* intermetallic Mn$_5$Co$_4$Ni [No. 123]: MACE-MPA-0 (machine-learned potential) Hill shear modulus 95.64 GPa, VRH Young's modulus 242.1 GPa, C11 246.0 GPa, C12 134.5 GPa, C13 134.1 GPa, C33 252.2 GPa
* B3AlP3As [P3m1]: DFT (PBEsol) Hill shear modulus 90.86 GPa, VRH Young's modulus 219.5 GPa, C11 243.6 GPa, C12 58.01 GPa, C13 45.44 GPa, C33 352.4 GPa
* copper indium aluminum oxide (Cu$_2$InAlO$_4$) [No. 149]: SevenNet-l3i5 (machine-learned potential) Hill shear modulus 52.62 GPa, VRH Young's modulus 141.4 GPa, max. Γ phonon freq. (computed cell) 730.6 cm-1, E − E(P-3m1 ordering) -51.84 meV/atom
* HfSiC2 [P3m1]: MACE-MPA-0 (machine-learned potential) (remark: doubtful: it relaxed to a cell whose proportions differ from the given one's by over 8%) Hill shear modulus 51.35 GPa, VRH Young's modulus 139.3 GPa, C11 260.8 GPa, C12 154.5 GPa, C13 118.8 GPa, C33 186.7 GPa